Relaxed structures from a DFT study of the reaction W(CH3)6* → W(CH3)5* + CH3* on Si-terminated tetragonal WSi2(112) precovered with 6.4 Cl per nm²

They can include metastable forms and reference structures, such as a clean host or a free molecule. Learned potentials proposed many of the starting structures, and made any amorphous part.

A slab (Cl8Si60W24), relaxed in rev-vdW-DF2 with the first 48 atoms held:
92
Lattice="12.8777 0 0 -3.2607 9.6582 0 0 0 30" pbc="T T F"
Si 3.079 3.092 6
Si 9.518 3.092 6
Si -0.154 6.311 6
Si 6.285 6.311 6
Si 3.051 9.531 6
Si 9.49 9.531 6
Si 5.51 2.3 6.67
Si 11.949 2.3 6.67
Si 2.276 5.519 6.67
Si 8.715 5.519 6.67
Si -0.957 8.739 6.67
Si 5.482 8.739 6.67
W 1.479 1.485 7.321
W 7.918 1.485 7.321
W 4.685 4.705 7.321
W 11.124 4.705 7.321
W 1.451 7.924 7.321
W 7.89 7.924 7.321
Si 3.887 0.671 7.973
Si 10.326 0.671 7.973
Si 0.654 3.89 7.973
Si 7.093 3.89 7.973
Si 3.86 7.109 7.973
Si 10.299 7.109 7.973
Si 3.085 3.098 8.643
Si 9.524 3.098 8.643
Si -0.148 6.317 8.643
Si 6.29 6.317 8.643
Si 3.057 9.537 8.643
Si 9.496 9.537 8.643
W 5.493 2.283 9.294
W 11.932 2.283 9.294
W 2.26 5.503 9.294
W 8.699 5.503 9.294
W -0.973 8.722 9.294
W 5.465 8.722 9.294
Si 1.462 1.468 9.946
Si 7.901 1.468 9.946
Si 4.668 4.688 9.946
Si 11.107 4.688 9.946
Si 1.435 7.907 9.946
Si 7.874 7.907 9.946
Si 3.893 0.676 10.616
Si 10.332 0.676 10.616
Si 0.66 3.896 10.616
Si 7.099 3.896 10.616
Si 3.866 7.115 10.616
Si 10.304 7.115 10.616
W 3.07 3.087 11.237
W 9.51 3.098 11.246
W 3.041 9.521 11.234
W -0.148 6.313 11.26
W 6.29 6.302 11.258
W 9.491 9.532 11.267
Si 2.284 5.511 11.87
Si 8.711 5.516 11.881
Si 5.479 8.746 11.87
Si -0.954 8.761 11.886
Si 5.508 2.282 12.012
Si 11.945 2.288 12.005
Si 1.463 1.488 12.78
Si 7.886 1.469 12.798
Si 4.68 4.669 12.776
Si 11.118 4.685 12.76
Si 1.446 7.902 12.782
Si 7.884 7.898 12.779
W 10.324 0.66 13.139
W 3.881 7.129 13.124
W 10.317 7.14 13.134
W 3.912 0.677 13.205
W 7.149 3.937 13.189
W 0.707 3.956 13.187
Si 9.561 3.041 13.834
Si 3.08 3.086 13.82
Si -0.192 6.292 13.834
Si 6.248 6.27 13.838
Si 3.08 9.483 13.831
Si 9.514 9.512 13.876
Si 8.937 5.445 14.48
Si 2.393 5.564 14.478
Si -0.875 8.725 14.517
Si 5.601 8.683 14.483
Si 11.333 1.235 15.428
Cl -0.12 3.136 15.403
Si 4.671 1.421 15.461
Cl 6.303 3.055 15.457
Cl 8.886 5.468 16.564
Cl 2.299 5.691 16.55
Cl -1.054 8.53 16.588
Cl 5.619 8.548 16.569
Cl 5.639 0.121 16.803
Cl 3.359 2.383 16.8
